SevenNet-l3i5 (machine-learned potential) gives the neutral point defect Hfᵢ in CaHf₃N₄ [P6₃/mmc] (48 atoms per supercell, pure elements as reference) a ΔEf of 7.73 eV.